DFT results

Crystal & Symmetry & System & Functional & Remark & Result \\
\hline
Cu2InAlSeS3 & P1 & at 300 K & DFT (r2SCAN) & - & wavenumber below which modes carry 50% of the heat in a polycrystal with 100 nm grains 45 cm⁻¹; wavenumber below which modes carry 90% of the heat in a polycrystal with 100 nm grains 69 cm⁻¹ \\
silver orthophosphate (Ag3PO4) & P-43n & holes in the valence band & r2SCAN + spin-orbit coupling & The undoped crystal's own electrons and holes change the coefficient by 10 μV/K or more up to 10¹⁸ per cm³ at 600 K and up to 10²⁰ at 900 K, and the second set's often at heavier doping and lower temperature too. Those values, of which some even have their sign reversed, hang on the gap, and on giving electrons and holes the same relaxation time. r2SCAN usually makes a gap too narrow. HSE06 gives these bands a gap of 1.76 eV & highest power factor normalised by the relaxation time at 300 K 18 ×10¹⁰ W/(m K² s); highest power factor normalised by the relaxation time at 600 K 36 ×10¹⁰ W/(m K² s); highest power factor normalised by the relaxation time at 900 K 42 ×10¹⁰ W/(m K² s) \\
Ca4P2Te & I-42d & - & r2SCAN+rVV10 & - & heat of formation -1.51 eV atom⁻¹ \\
RbSn2(PO4)3 & R-3 & - & DFT (r2SCAN) & - & static εr 6.7 \\
Ba4InNbO8 & Cmmm & - & DFT (r2SCAN) & - & root-mean-square displacement of Ba along one axis at 0 K 0.037 angstrom; root-mean-square displacement of In along one axis at 0 K 0.031 angstrom; root-mean-square displacement of Nb along one axis at 0 K 0.031 angstrom; root-mean-square displacement of O along one axis at 0 K 0.064 angstrom \\
Ag3TaTe4 & P-43m & at 600 kelvin & r2SCAN+rVV10 & - & frequency below which phonons contribute 50% of κL 16 cm⁻¹; frequency below which phonons contribute 90% of κL 36 cm⁻¹ \\
La6Al2SiS14 & P3 & - & DFT (r2SCAN) & - & highest infrared-active longitudinal optical mode frequency 554 cm⁻¹ \\
CuInGeSe4 & I-4 & holes in the valence band & r2SCAN + spin-orbit coupling & The undoped crystal's own electrons and holes change the coefficient by 10 μV/K or more up to 10¹⁸ per cm³ at 900 K, and the second set's often at heavier doping and lower temperature too. Those values hang on the gap, and on giving electrons and holes the same relaxation time. r2SCAN usually makes a gap too narrow. HSE06 gives these bands a gap of 1.64 eV & thermopower at 900 K for a doping level of 1e+18 cm⁻³ 658 uV/K; thermopower at 900 K for a doping level of 1e+19 cm⁻³ 560 uV/K; thermopower at 900 K for a doping level of 1e+20 cm⁻³ 366 uV/K; thermopower at 900 K for a doping level of 1e+21 cm⁻³ 187 uV/K \\